Simulation summary

Crystal, Space group, Case, Functional, Remark, Result, experiment
ordered CdS0.2Se0.8, Cm, -, GLLB-SC, -, directionally averaged hole effective mass (harmonic mean) 0.279 m_0, -
LaRuGe, P4/nmm, -, PBEsol, -, DOS within ~0.2 eV of EF 0.768 states/eV per atom, -
Sr3Zr2PbO9, P-3m1, -, r²SCAN, -, formation enthalpy -3.02 eV/atom, -
Ta5Nb6Pd, Immm, "(001) surface, 6.9 Å film", r²SCAN, -, surface energy γ 2.74 J m-2, -
In2GaBAs4, Pm, "Se at the As position (site 7 of 8), 1 in 16", MACE-MPA-0 (machine-learned potential), -, substitution energy -0.50 eV, -
MgHfNi2Bi2, I-42d, "(110) surface, 8.7 Å film", PBEsol, -, surface energy γ 1.28 J m-2, -
BaMgGa, P4/nmm, -, r²SCAN, -, DOS within ~0.4 eV of EF 0.687 states/eV per atom, -
PtSi, -, "film, in (110) orientation,, about 8 Å thick, with Ge for the outermost Si", HSE06, -, theoretical band gap 0.00 eV, -
Ni4AuAl3, P4/mmm, "neutral Ni vacancy, 32-atom cell", PBEsol, -, DOS within ~0.4 eV of EF 0.469 states/eV per atom, -
Cd7BiSe8, P-4m2, far pair, HSE06, -, theoretical largest Eg near the Fermi energy 1.391 eV; theoretical energy gap between occupied and unoccupied states 0.000 eV, -
Mg5Pd6Sn, P2/m, -, SevenNet-0 (machine-learned potential), doubtful, minimum optical phonon frequency ω_min at the Γ point (imaginary modes negative) 30.70 cm^-1, -
ZrTiSi, P31m, "neutral Zr vacancy, 27-atom cell", r²SCAN-L, -, DOS within ~0.4 eV of EF 0.827 states/eV per atom, -
Nb2Ru3In, P4/mmm, "(110) surface, 4.5 Å film", HSE06, -, DOS within ~0.2 eV of EF 0.633 states/eV per atom, -
ordered GaAs0.5Sb0.5 (110), Pmn21, 8.1 Å film, HSE06, -, theoretical band gap 1.13 eV, "bulk GaAs0.5Sb0.5 (alloy, F-43m): band gap 0.81 eV"
ordered Cd0.5Zn0.5S, Pmn21, -, PET-OMat-S+D3(BJ) (machine-learned potential), -, formation enthalpy -0.76 eV/atom, -
pyrochlore In2Ir2O7, -, -, r²SCAN, -, DOS within ~0.4 eV of EF 0.607 states/eV per atom; GH 93.95 GPa; E_Hill 246.1 GPa; elastic modulus C11 356.0 GPa; elastic modulus C12 145.1 GPa; elastic modulus C44 86.98 GPa, -
Pd4Ag3Te, I4/mmm, "neutral Pd vacancy, 32-atom cell", r²SCAN, -, DOS within ~0.4 eV of EF 0.415 states/eV per atom, -
TaPd (110), P4/mmm, 9.8 Å film, PBEsol, -, WF 4.37 eV, -
Y2Fe3Si, P63/mmc, "Ti at the Y position, 1 in 12", r²SCAN, doubtful, DOS within ~0.4 eV of EF 0.809 states/eV per atom; DOS spin polarization near EF -59.21 %; M_tot per cell 34.36 μB; max. atomic spin moment ms 2.605 μB, -
wolframite-type FeVO4 (001), -, 9.5 Å film, PET-OMat-S (machine-learned potential), not the ground state, surface energy γ 0.91 J m-2, -
KAgCl3, C2/c, "Rb at the K position, 1 in 6", r²SCAN, -, a-axis length 15.71 Å; b-axis lattice constant 4.322 Å; lattice constant c 9.863 Å; average nearest-neighbor distance at the 8-coordinate dopant site 3.375 Å; volume change per atom 0.924 %, -
A15 Nb3Al, Pm-3n, "Mo substituting for Nb, 1 in 24", PBEsol, -, substitution energy -0.03 eV, -
Mg14ZnSi, P-6m2, "neutral Mg vacancy (next to 10 Mg, 1 Si and 1 Zn), 32-atom cell, from the pure elements", vdW-DF2, doubtful: it includes the strain energy of another functional's geometry, E_f 0.41 eV, -
InAlSe3, -, ultrathin sheet, r²SCAN, doubtful, ionization potential 6.55 eV, -